Calculations on a cubic RuAl(110)/CsCl-type PrHg(110) stack with r2SCAN+rVV10 yield an ideal work of separation of 2.90 J/m2, a shortest distance across the interface of 2.59 Å and a contact potential of 1.35 eV.